Simulation summary

AuSbSe [No. 29] by r2SCAN+rVV10 → calculated density 8.46 g/cm³, ΔE vs. competing phases 31 meV atom⁻¹, cohesive energy 3.24 eV/atom
Y4Sb3Se [No. 65] by r2SCAN → calculated density 5.83 g/cm³, ΔE vs. competing phases 5 meV atom⁻¹, cohesive energy 4.90 eV/atom, electronic density of states at the Fermi level N(E_F) 0.24 per eV per atom
CsNaAg2Te2 [C2/m] by r2SCAN+rVV10 → calculated density 5.54 g/cm³, ΔE vs. competing phases 22 meV atom⁻¹, cohesive energy 2.90 eV/atom
Ba6Cd2Zn [No. 69] by r2SCAN → calculated density 4.45 g/cm³, ΔE vs. competing phases 3 meV atom⁻¹, cohesive energy 1.98 eV/atom, electronic density of states at the Fermi level N(E_F) 1.06 per eV per atom